At the Stillinger-Weber (force field) level, zinc cadmium mercury sulfide (ZnCdHg8S10) [C222] shows a GH of 25.72 GPa, a Young's modulus (Voigt–Reuss–Hill average) of 68.58 GPa, a maximum zone-centre vibrational frequency of the computational cell of 410.0 cm^-1 and an energy of mixing ΔE_mix (reference states: CdHg4S5 and ZnHg4S5, both in space group I-4m2) of 1.265 meV atom⁻¹.
According to PET-OMat-S+D3(BJ) (machine-learned potential), ordered In0.5Ga0.5S [P-6m2] has a GH of 18.11 GPa, a Young's modulus (Voigt–Reuss–Hill average) of 45.76 GPa, a second-order elastic constant C11 of 87.82 GPa, a second-order elastic constant C12 of 26.76 GPa, a second-order elastic constant C13 of 11.56 GPa and a second-order elastic constant C33 of 40.77 GPa.
At the PET-OMat-S (machine-learned potential) level, cobalt ruthenium nickel silicide (CoRuNi3Si10) [Imm2] shows a GH of 45.27 GPa, a Young's modulus (Voigt–Reuss–Hill average) of 123.8 GPa, a maximum zone-centre vibrational frequency of the computational cell of 386.3 cm^-1, an energy of mixing ΔE_mix (reference states: Co2Ni3Si10 and Ru2Ni3Si10, both in space group Immm) of 1.720 meV atom⁻¹, a Poisson's ratio from the Hill-averaged bulk and shear moduli of 0.367 and a speed of sound (longitudinal, polycrystalline) of 6.547 km s⁻¹.
According to PET-MAD-S 1.6 (machine-learned potential), Pb2MoWO8 [I-4] has a GH of 23.03 GPa, a Young's modulus (Voigt–Reuss–Hill average) of 62.47 GPa, a maximum zone-centre vibrational frequency of the computational cell of 906.3 cm^-1, an energy of mixing ΔE_mix (reference states: PbWO4 and PbMoO4, both in space group I41/a) of 0.298 meV atom⁻¹, a Poisson's ratio from the Hill-averaged bulk and shear moduli of 0.356 and a speed of sound (longitudinal, polycrystalline) of 3.679 km s⁻¹.
According to MACE-MPA-0 (machine-learned potential), Ta3NbV2N6 [P3] has a GH of 99.20 GPa, a Young's modulus (Voigt–Reuss–Hill average) of 267.5 GPa, a maximum zone-centre vibrational frequency of the computational cell of 601.8 cm^-1 and an energy of mixing ΔE_mix (reference states: TaVN2 and TaNbN2, both in space group P-6) of 21.68 meV atom⁻¹.
According to MACE-MPA-0 (machine-learned potential), Sn2Si6Ge5C3 [C2] (remark: doubtful: it relaxed to a cell whose proportions differ from the given one's by over 8%) has a GH of 23.50 GPa, a Young's modulus (Voigt–Reuss–Hill average) of 64.19 GPa, a maximum zone-centre vibrational frequency of the computational cell of 566.1 cm^-1 and an energy of mixing ΔE_mix (reference states: SnSi3Ge4 and SnSi3C4, both in space group Amm2) of 274.9 meV atom⁻¹.
At the PET-MAD-S 1.6 (machine-learned potential) level, zinc blende Si0.5Ge0.5 shows a GH of 47.40 GPa, a Young's modulus (Voigt–Reuss–Hill average) of 118.2 GPa, a second-order elastic constant C11 of 123.8 GPa, a second-order elastic constant C12 of 55.04 GPa, a second-order elastic constant C44 of 58.76 GPa and a Poisson's ratio from the Hill-averaged bulk and shear moduli of 0.247.
At the MACE-MPA-0+D3(BJ) (machine-learned potential) level, hafnium zirconium titanium sulfide (Hf4ZrTi3S16) [P-3m1] shows a GH of 24.72 GPa, a Young's modulus (Voigt–Reuss–Hill average) of 61.41 GPa, a second-order elastic constant C11 of 152.8 GPa, a second-order elastic constant C12 of 32.63 GPa, a second-order elastic constant C13 of 10.40 GPa and a second-order elastic constant C33 of 35.50 GPa.
At the PET-OMat-S (machine-learned potential) level, In6As5P [Cm] shows a GH of 26.98 GPa, a Young's modulus (Voigt–Reuss–Hill average) of 68.43 GPa, a Poisson's ratio from the Hill-averaged bulk and shear moduli of 0.268, an empirical Vickers hardness estimate of 4.074 GPa, a speed of sound (longitudinal, polycrystalline) of 4.046 km s⁻¹ and an aggregate shear-wave velocity VS of 2.277 km s⁻¹.
According to MACE-MPA-0 (machine-learned potential), titanium nickel palladium silicide (Ti5Ni2PdSi8) [Pm] has a GH of 39.21 GPa, a Young's modulus (Voigt–Reuss–Hill average) of 106.3 GPa, a maximum zone-centre vibrational frequency of the computational cell of 385.8 cm^-1 and an energy of mixing ΔE_mix (reference states: Ti5Pd3Si8 and Ti5Ni3Si8, both in space group Pm) of 30.9 meV atom⁻¹.
According to GGA-PBEsol, ordered In0.5Ga0.5Sb [P3m1] (remark: doubtful) has a GH of 22.01 GPa, a Young's modulus (Voigt–Reuss–Hill average) of 57.13 GPa, a second-order elastic constant C11 of 75.69 GPa, a second-order elastic constant C12 of 36.70 GPa, a second-order elastic constant C13 of 25.67 GPa and a second-order elastic constant C33 of 97.70 GPa.
According to PET-OMat-S (machine-learned potential), Be2CdZnTe4 [Cm] has a GH of 24.80 GPa and a Young's modulus (Voigt–Reuss–Hill average) of 63.20 GPa.